HISS run on (010) zinc tungsten oxide surface (#14), 4.7 Å film finished: ionization potential = 8.87 eV
PET-OMat-S (machine-learned potential) run on TaNb2W2Si10 (#69) finished: bulk modulus = 184 GPa
PET-MAD-S 1.6 (machine-learned potential) run on PdAl3 (Pnma), Sn substituting for Al (9-fold site), 1 in 24 finished: substitution energy = 0.74 eV
PBEsol run on AgAuTe (#12), substitutional Zn impurity at the Ag site (Zn(Ag)), 1 in 8 finished: density of states within about 0.4 eV of the Fermi level = 0.155 states/eV per atom
r2SCAN run on (10-10) LaYO2 surface (#166), 11.0 Å film finished: surface energy = 0.79 J/m2
HSE03 run on SrCa3Zn2 (#99), substitutional Au impurity at the Zn site (Au(Zn)) (next to 4 Ca and 4 Sr), 1 in 8 finished: density of states within about 0.4 eV of the Fermi level = 0.747 states/eV per atom
PBEsol run on Rh2Ni3, (0001) slab, about 10 Å thick ({111} on the underlying cubic axes) finished: density of states within about 0.2 eV of the Fermi level = 1.699 states/eV per atom, spin polarisation near the Fermi level = -39.22 %, largest spin moment on one atom = 0.871 μB
HISS+SOC run on (11-20) BaTlSb surface (#186), 9.7 Å film finished: computed smallest direct gap = 1.074 eV
LDA run on (11-20) molybdenum dinitride surface (#187), 11.5 Å film finished: work function = 3.57 eV
PBEsol run on V2Al2B (Amm2) finished: volume = 13.2 Å³/atom
PBEsol run on (101) Zr4AlAs surface (#124), 8.4 Å film finished: work function = 3.62 eV
MS0 run on Hf4Zr2CN5 (#12), neutral vacancy on the Hf sublattice (V(Hf)), 36-atom cell finished: density of states within about 0.4 eV of the Fermi level = 0.209 states/eV per atom
LAK run on KBaSb (#216) (remark: doubtful: it includes the strain energy of another functional's geometry) finished: formation energy = -0.90 eV/atom
HSE06 run on GaAl7As4Sb4 (#146), neutral vacancy on the Al sublattice (V(Al)) (site 2 of 3), 32-atom cell, from the pure elements (remark: doubtful: it includes the strain energy of another functional's geometry) finished: formation energy = 2.66 eV
r2SCAN run on (110) MoRh5Ga4 surface (#123), 8.1 Å film finished: mean distance to the nearest neighbour = 2.532 Å, distance between the film's outermost nuclei = 6.622 Å, shortest distance between two atoms = 2.451 Å
r2SCAN run on TiPtNiZn (#119), neutral vacancy on the Zn sublattice (V(Zn)), 32-atom cell, from the pure elements finished: formation energy = 1.36 eV
PBEsol run on LaYRu2Si2 (#99), substitutional Sr impurity at the La site (Sr(La)), 12.5% Sr finished: density of states within about 0.4 eV of the Fermi level = 0.667 states/eV per atom
PBEsol run on La3AgO6 (#10) finished: computed smallest direct gap = 1.280 eV
r2SCAN run on InGa4P3NSb (#8) finished: mean distance from P to its 4 nearest neighbours = 2.380 Å, mean distance from N to its 4 nearest neighbours = 2.105 Å
HISS run on (010) Ti4W surface (#11), 4.6 Å film (remark: doubtful: it includes the strain energy of another functional's geometry) finished: surface energy = 2.37 J/m2
PET-OMat-S (machine-learned potential) run on InGaAl2N4 (#112), substitutional Mg impurity at the In site (Mg(In)), 1 in 4 finished: substitution energy = -0.68 eV
r2SCAN run on (010) trilithium tantalate surface (#12), 6.1 Å film finished: electron affinity = 2.17 eV
PBEsol run on Ti3Ga2N (P4132), (001) surface, 6.8 Å film finished: density of states within about 0.2 eV of the Fermi level = 0.746 states/eV per atom
r2SCAN run on CsSnSbBr6 (#149) finished: shear modulus (Hill average) = 2.11 GPa, Young's modulus (Hill average) = 5.92 GPa, elastic constant C11 = 17.13 GPa, elastic constant C12 = 13.79 GPa, elastic constant C13 = 8.31 GPa
SevenNet-0 (machine-learned potential) run on InBiO2 (#166) finished: volume = 17.5 Å³/atom
PET-OMat-S (machine-learned potential) run on Sc9HfAl2 (#123), neutral vacancy on the Al sublattice (V(Al)), 24-atom cell, from the pure elements finished: formation energy = 2.96 eV
r2SCAN run on (110) Ba2PoMnO6 surface (#225), 5.8 Å film (remark: not the ground state) finished: magnetic moment = 0.30 μB/atom
LDA run on (010) Sc6SiSe5 surface (#12), 17.2 Å film finished: density of states within about 0.2 eV of the Fermi level = 0.582 states/eV per atom
r2SCAN run on pentavanadium octasulfide (#12), substitutional Ga impurity at the S site (Ga(S)) (site 2 of 3), 1 in 16 finished: density of states within about 0.4 eV of the Fermi level = 0.306 states/eV per atom, spin polarisation near the Fermi level = 84.92 %, net spin moment of the cell = 21 μB, largest spin moment on one atom = 2.219 μB
r2SCAN run on NiTl2PbO6 (#5), neutral vacancy on the Tl sublattice (V(Tl)), 30-atom cell finished: mean outward shift of the defect site's first shell of neighbours = 0.172 Å, largest shift of a host atom = 0.331 Å
r2SCAN run on Ca2Mg3Ir (#194), substitutional Zr impurity at the Ca site (Zr(Ca)), 1 in 12 finished: density of states within about 0.4 eV of the Fermi level = 0.577 states/eV per atom
MACE-MPA-0 (machine-learned potential) run on Y2Co2In (#15) finished: bulk modulus = 74 GPa